DFT results

r2SCAN+rVV10 gives F2 O6 P2 Sn1 (space group P3̄) (at 300 kelvin) a median speed (heat carriers along the best direction) of 2.5 km/s and a median lifetime (heat carriers along the best direction) of 9.5 ps.
r2SCAN+rVV10 gives tetragonal thallium indium diselenide (space group I4/mcm) (at 300 kelvin) a median speed (heat carriers along the worst direction) of 0.82 km/s and a median lifetime (heat carriers along the worst direction) of 7.6 ps.